formula  symmetry  system  method  remark  result  experimental value
AuCu5Sn6  P-3m1  +1.5% uniaxial strain along [0001]  r2SCAN meta-GGA  -  D(E) averaged from about 0.4 eV below to about 0.4 eV above EF 0.310 states/eV per atom; E_strained − E_unstrained 1.613 meV/atom; uniaxial stress (tension positive) 1.923 GPa  -
cubic palladium diselenide  -  initially orthorhombic Pbca  vdW-DF-C09  -  D(E) averaged from about 0.4 eV below to about 0.4 eV above EF 0.574 states/eV per atom; G_VRH 24.90 GPa; VRH-averaged elastic modulus E 68.47 GPa; C11 121.0 GPa; C12 76.45 GPa; C44 26.84 GPa  -
HgGeMgO3  Pmm2, no. 25  under an applied pressure of 12 GPa  GGA-PBE  doubtful  D(E) averaged from about 0.4 eV below to about 0.4 eV above EF 0.063 states/eV per atom  -
Pt5S4  P2_1/c, no. 14  -  optB88-vdW  -  D(E) averaged from about 0.4 eV below to about 0.4 eV above EF 0.315 states/eV per atom  -
CdO  Pmn21  on the lattice of SnO  r²SCAN+D3(BJ)  doubtful  D(E) averaged from about 0.4 eV below to about 0.4 eV above EF 0.063 states/eV per atom  -
TiVO4  P-421m  -3% uniaxial strain along [110]  GGA-PBEsol  -  D(E) averaged from about 0.4 eV below to about 0.4 eV above EF 0.372 states/eV per atom; spin polarisation in the vicinity of the Fermi level 83.44 %; largest local magnetic moment (spin contribution) 0.838 μB; E_strained − E_unstrained 10.79 meV/atom; uniaxial stress (tension positive) -11.35 GPa  -
MnFeTi4O8  F-43m, no. 216  -  GGA-PBE  -  D(E) averaged from about 0.4 eV below to about 0.4 eV above EF 0.602 states/eV per atom; spin polarisation in the vicinity of the Fermi level -50.72 %; largest local magnetic moment (spin contribution) 3.995 μB  -
TaSiC2  P3m1, no. 156  25% unlike-species pairs, P3m1 ordering  RPBE  -  D(E) averaged from about 0.4 eV below to about 0.4 eV above EF 0.308 states/eV per atom  -
Fe4AsPCl2  P4mm, no. 99  (001) in-plane biaxial strain of +3%  DFT-LDA  -  D(E) averaged from about 0.4 eV below to about 0.4 eV above EF 0.794 states/eV per atom; spin polarisation in the vicinity of the Fermi level -19.08 %; largest local magnetic moment (spin contribution) 2.208 μB  -
TiCrN2  P-3m1, no. 164  (0001) in-plane biaxial strain of +0.5%  GGA-PBEsol  -  D(E) averaged from about 0.4 eV below to about 0.4 eV above EF 0.603 states/eV per atom; spin polarisation in the vicinity of the Fermi level 32.20 %; largest local magnetic moment (spin contribution) 2.314 μB; E_strained − E_unstrained 0.747 meV/atom; average in-plane stress (tensile positive) 2.720 GPa  -
CrSb2 (chromium diantimonide)  Fdd2, no. 43  (010) in-plane biaxial strain of -1.5%  DFT-LDA  -  D(E) averaged from about 0.4 eV below to about 0.4 eV above EF 0.360 states/eV per atom; largest local magnetic moment (spin contribution) 3.017 μB  unstrained CrSb2 (phase not stated): ordered moment = 1.94 μB (for Cr, 4 K, neutron diffraction)
Sr4MoFe3O12  P4/mmm, no. 123  -  GGA-PBEsol  -  D(E) averaged from about 0.4 eV below to about 0.4 eV above EF 0.290 states/eV per atom; spin polarisation in the vicinity of the Fermi level -32.45 %; largest local magnetic moment (spin contribution) 3.179 μB  -
HfZr2N3  P2/m, no. 10  (001) in-plane biaxial strain of -1.5%  r2SCAN meta-GGA  -  D(E) averaged from about 0.4 eV below to about 0.4 eV above EF 0.294 states/eV per atom; E_strained − E_unstrained 7.942 meV/atom; average in-plane stress (tensile positive) -7.218 GPa  -
TaNbSi4  P2, no. 3  [001]–[100] shear strain: +3.38%  optB88-vdW  -  D(E) averaged from about 0.4 eV below to about 0.4 eV above EF 0.298 states/eV per atom  -
SnSi5C2Ge4  Pm, no. 6  (001) in-plane biaxial strain of -0.5%  GGA-PBEsol  doubtful  D(E) averaged from about 0.4 eV below to about 0.4 eV above EF 0.209 states/eV per atom; E_strained − E_unstrained 0.553 meV/atom  -
Zr4Co7Ge6  Im-3m, no. 229  uniaxially strained by +1% along [001], zero transverse strain  revPBE  -  D(E) averaged from about 0.4 eV below to about 0.4 eV above EF 0.561 states/eV per atom; E_strained − E_unstrained 1.204 meV/atom; uniaxial stress (tension positive) 2.607 GPa  -